Calculated properties

[r2SCAN+D3(BJ)] Zr3S3Se2Te (Cm, #8), free-standing 2D crystal, 1 layer thick: electron affinity = 5.07 eV
[r2SCAN+rVV10] ZnS2C2O6F6 (R-3), sheet, 1 layer: electron affinity = 1.48 eV
[AM05] In4AlP3Sb2 (I-4m2, #119), (100) surface plane, film 8.6 angstroms in thickness: electron affinity = 3.66 eV
[HISS] Rb2LiCrBr6 (P-3m1, #164), (10-10) surface plane, film 12.6 angstroms in thickness: electron affinity = 3.33 eV
[HSE12s] CaBiS2Br (C2/m, #12), (100) surface plane, film 13.2 angstroms in thickness: electron affinity = 4.13 eV
[TASK] Rb2TeO2F4, (110)-oriented film, thickness ≈ 10 Å, indexed as {10-10} in the underlying hexagonal cell, Cs substituted for the outermost Rb: electron affinity = 0.98 eV
[LAK] ZrTiO4 (P2/c, #13), (010) surface plane, film 15.4 angstroms in thickness: electron affinity = 4.69 eV
[mTASK] NbOBr2, Sb substituting for Nb in a sheet, 1 in 8: electron affinity = 4.83 eV